Computed values

When KTiF5 (Immm) is calculated with DFT (PBEsol), the elastic Debye temperature is 285.5 K.